First-principles data

r2SCAN+rVV10 predicts that Si(110), with one H on each top Si atom, after adsorbing 4.8 HF per nm² (1.25 nm² cell) (remark: a rebuilt layer, which a real surface needn't reach; from a provisional projection) has an average ICOHP of the intact Si–Si back bonds before surface modification, for a lifted surface Si that binds 3 added F of -5.58 eV and a ⟨ICOHP⟩ of intact backbonds to Si after modification (lifted surface Si bound to 3 added F) of -6.20 eV. r2SCAN+rVV10 predicts that rearranged amorphous SiO₂ with free OH groups after adsorption of 0.7 HCl/nm² (1.45 nm² cell) (remark: a rebuilt layer, which a real surface needn't reach; from a provisional projection; one patch of a glass that a learned potential made) has a pre-modification mean ICOHP of the back bonds to Si that survive, at surface O that becomes bonded to 1 added H of -8.16 eV and a post-modification mean ICOHP of surviving back bonds to Si at surface O bonded to 1 added H of -8.86 eV.